Ca4MgAg5 [P4/mmm, No. 123], Cd_Mg, 1 in 4 by BEEF-vdW (remark: doubtful: it includes the strain energy of another functional's geometry) => substitution energy E_sub 0.17 eV
kesterite-type Cu2ZnGeS4, P_Zn, 1 in 5 by HSE06 => substitution energy E_sub 4.07 eV
AgCNS [Pnnm, No. 58], Se_N, 1 in 8 by HSE06 => substitution energy E_sub 1.91 eV
K3Na3Nb8P5O35 [R32, No. 155], F_O (site 6 of 7), 1 in 35 by HSE06 (remark: doubtful: it includes the strain energy of another functional's geometry) => substitution energy E_sub 0.78 eV
Pd4BiSe [C2/m], Pt substituting for Pd (next to 1 Bi, 7 Pd and 3 Se), 1 in 16 by LDA (remark: doubtful: it includes the strain energy of another functional's geometry) => substitution energy E_sub 0.49 eV
Ga6P5As [P31m, No. 157], Si_P (site 2 of 2), 1 in 15 by N12 (remark: doubtful) => substitution energy E_sub 1.90 eV
ZnGeO3 [Pnma], Cu substituting for Ge, 1 in 8 by HSE06 => substitution energy E_sub 6.14 eV
Ag5Cu4 [C2/m, No. 12], Mg_Ag (site 2 of 3), 1 in 20 by HSE06 (remark: doubtful: it includes the strain energy of another functional's geometry) => substitution energy E_sub -0.57 eV
ZnGaNO [Pca21], P substituting for N, 1 in 8 by LDA (remark: doubtful: it includes the strain energy of another functional's geometry) => substitution energy E_sub 2.09 eV
Na4RuH6 [R-3c], Mn substituting for Ru, 1 in 4 by r2SCAN (remark: doubtful: the run may have ended in a false, metastable or unconverged electronic or spin state) => substitution energy E_sub 1.99 eV
La2PdAu3Ge4 [P-4m2, No. 115], Al_Ge (site 2 of 3), 1 in 16 by PBEsol => substitution energy E_sub -0.55 eV
Ba2N2At [P-1, No. 2], Eu_Ba, 1 in 12 by r2SCAN (remark: doubtful: it includes the strain energy of another functional's geometry) => substitution energy E_sub -0.09 eV
CsAgTeS3 [P21/c], Sb substituting for S (site 3 of 3), 1 in 12 by PBEsol (remark: doubtful) => substitution energy E_sub 1.80 eV
MgCo2Sn [P4/mmm, No. 123], Sb_Sn, 1 in 8 by vdW-DF3-opt1 (remark: doubtful: it includes the strain energy of another functional's geometry) => substitution energy E_sub 0.07 eV
ε-TaN [P-62m, No. 189], Ca_Ta (3-fold site), 1 in 18 by PBEsol => substitution energy E_sub 1.86 eV
Pb2ZrTiO6 [Cm], Y substituting for Zr, 1 in 4 by HSE06 (remark: doubtful: it includes the strain energy of another functional's geometry) => substitution energy E_sub 3.20 eV
TaSn3S8 [P2/m, No. 10], P_S (site 1 of 4), 1 in 16 by r²SCAN-L (remark: doubtful: it includes the strain energy of another functional's geometry) => substitution energy E_sub 2.06 eV
kagome-staircase Ni3V2O8, Pt_Ni (site 2 of 2), 1 in 6 by HSE06 (remark: doubtful: the cell isn't fully relaxed) => substitution energy E_sub 4.36 eV
Ba2F5 [Ibam, No. 72], Se_F (site 2 of 3), 1 in 20 by PBEsol => substitution energy E_sub -3.58 eV
betaII-Li2FeSiO4, Cr_Fe, 1 in 4 by HSE06 (remark: doubtful: it includes the strain energy of another functional's geometry) => substitution energy E_sub 0.10 eV
BaSi2 [C2/m, No. 12], Ga_Si (site 2 of 2), 1 in 16 by optB88-vdW (remark: doubtful: it includes the strain energy of another functional's geometry) => substitution energy E_sub -0.60 eV
Sn3PtS4Se4 [Pm, No. 6], Sb_Sn (next to 3 S and 3 Se), 1 in 6 by optB88-vdW (remark: doubtful: it includes the strain energy of another functional's geometry) => substitution energy E_sub 1.03 eV
In6AlSb7 [I-4m2, No. 119], Ga_In (site 1 of 3), 1 in 12 by optPBE-vdW (remark: doubtful: it includes the strain energy of another functional's geometry) => substitution energy E_sub -0.06 eV
Ba3Zr2TaO9 [P-3m1, No. 164], Y_Zr, 1 in 4 by HSE06 => substitution energy E_sub -0.98 eV